Calculated properties

Compound; Symmetry; Theory; E_f [eV per atom]
BiTaLi2O6; R3, rhombohedral; rev-vdW-DF2; -2.1